First-principles data

At the r2SCAN+rVV10 level, LaPTe in Pnma shows a 400–700 nm absorption cross section per volume of a sphere in water in the small-particle limit of 6.2 μm²/μm³ and a 700–1350 nm absorption cross section per volume of a sphere in water in the small-particle limit of 2.1 μm²/μm³.

According to r2SCAN, Ca3PtSn3Ge2 in P-62m has a K0 of 62 GPa.

According to r2SCAN, Ca2Mg4Zn in R-3m has a 400–700 nm absorption cross section per volume of a sphere in water in the small-particle limit of 16 μm²/μm³ and a 700–1350 nm absorption cross section per volume of a sphere in water in the small-particle limit of 2.8 μm²/μm³.

At the r2SCAN+rVV10 shifted to the HSE06 gap level, C14H8Mn2N12W in P-1 shows a real part of the refractive index at 589 nm with the electric field 21° off the b axis of 1.78, a RI at 589 nm (12° from the c axis) of 1.88 and an index of refraction at 30° to the a-axis for a wavelength of 589 nm of 1.92.